Computed values

r2SCAN+U predicts that triclinic NiMg7Si4O16 (P-1) (evaluated at temperature T = 300 K) has a single-grain lattice thermal conductivity κl (a axis, 100 nm grain) of 8.4 W/mK, a lattice thermal conductivity along the b axis within a single 100 nm grain of 7.5 W/mK and a single-grain lattice thermal conductivity κl (c axis, 100 nm grain) of 3.8 W/mK.
r2SCAN+rVV10 gives trigonal Bi2Sr2Ba (P-3m1) (evaluated at temperature T = 300 K) a median MFP of heat-carrying phonons of 25 nm, a median velocity of the phonons responsible for heat conduction of 1.7 km s⁻¹ and a median τph (heat carriers) of 13 ps.